Nitrogen at the sulfur position (N_S) (site 1 of 2) in La4PtSeS2 [P2/m, monoclinic] (1 in every 8 substituted) was studied in r²SCAN, where its DOS within ~0.4 eV of EF equals 0.641 states/eV per atom.
Within LDA, a neutral S-on-Se antisite in MoVS3Se [Pmm2] (24-atom cell) is found to have a DOS within ~0.4 eV of EF of 0.554 states/eV per atom.
Ta2W2S7Te [P3m1, trigonal] was studied in rVV10, where its DOS within ~0.4 eV of EF equals 0.377 states/eV per atom.
A (100)-oriented surface of Y4InSe3 [I4/mmm, tetragonal] (5.8-Å-thick slab) was studied in r²SCAN, where its vacuum work function equals 3.3 eV.